First-principles data

MoNbAs4 (P2/c), 2:2 superlattice by mBEEF (remark: doubtful: it includes the strain energy of another functional's geometry) → formation energy -0.42 eV per atom
ordered Ta0.5Nb0.5Al3 (P4/mmm), 1:1 superlattice by MS-PBEl → volume 15.9 Å3/atom
ZnCrHf2 (P4/mmm) by LDA (remark: doubtful: it includes the strain energy of another functional's geometry) → formation energy -0.04 eV per atom
VCoSe3 (P21/m) by optPBE-vdW → formation energy -0.51 eV per atom